When CdSnSiO5 (space group C2/c) (at 4 GPa) is calculated with r²SCAN, the lowest optical phonon frequency at Γ (imaginary shown as negative) is 19.73 cm-1.
When ordered Zn<sub>0.5</sub>Hg<sub>0.5</sub>S<sub>0.25</sub>Se<sub>0.25</sub>Te<sub>0.5</sub> (space group Fmm2) is calculated with PET-OMAD-S (machine-learned potential), the polycrystalline transverse sound velocity is 1.568 km/s and the Debye temperature Θ$_{D}$ from the average sound velocity is 174.4 K.
When HfMo$_{3}$N$_{4}$ (space group Pm$\bar{3}$m) (keeping the HfTi$_{3}$N$_{4}$ lattice) is calculated with HSE06, the calculated band-gap energy is 0.0 eV.
When BaAlIn$_{3}$ (space group I4mm) (keeping the BaMgIn$_{3}$ lattice) is calculated with r2SCAN+rVV10, the calculated band-gap energy is 0.0 eV.